## KCr3F10 (Fdd2)
DFT (r2SCAN) results
largest local spin magnetic moment μ_spin: 2.850 Bohr magnetons

## Li4Sc3Mn3O12 (F222, no. 22)
DFT (r2SCAN) results
largest local spin magnetic moment μ_spin: 3.460 Bohr magnetons